We ran GGA-PBEsol on Ho$_2$GaSi (P2$_1$/m) (elements: Ga and Si) and found that its minimum Ga/Si site-exchange energy is 0.05 eV.